Simulation summary

MgRhPdH5 in P4mm / r2SCAN / ρ: 5.34 g cm⁻³ / energy of cohesion: 3.05 eV/atom / electronic DOS g(E_F): 0.156 per eV per atom
Ca2MgMn2As2O2 in I-4m2 / r2SCAN / total magnetic moment per atom: 0.0 Bohr magnetons per atom
V3Co in Pm-3n / PBE / ρ: 7.01 g cm⁻³ / energy relative to competing phases: -107 meV atom⁻¹ / energy of cohesion: 5.50 eV/atom / electronic DOS g(E_F): 0.61 per eV per atom
Sm3Hg5 in Cmcm / r2SCAN / formation energy: -0.6 eV/atom
LiCuFe2S4 in Fmm2 / r2SCAN / average altermagnetic (AM) splitting of opposite-spin bands: 0.087 eV / stabilization energy of the best altermagnetic state over the best non-altermagnetic state: 6.1 meV per magnetic atom
LiAg2VO4 in Pc / r2SCAN+rVV10 / total magnetic moment per atom: 0.0 Bohr magnetons per atom
SrMgSiSe4 in I-4 / PBE / ρ: 3.92 g cm⁻³ / energy of cohesion: 3.73 eV/atom
RbOsOF4 in C2/m / r2SCAN+rVV10 / maximum atomic magnetic moment μ_max: 1.05 μ_B / volume magnetization μ_0M: 0.00 T / energy change from FM to the most stable non-FM ordering: -214 meV per magnetic atom